Compound; Symmetry; Case; Functional; Magnetic moment [μB/atom]
Fe-Co-Pt-Ni compound Fe3Co3PtNi5; Pm; +2.4% [001] uniaxial strain; LDA; 1.3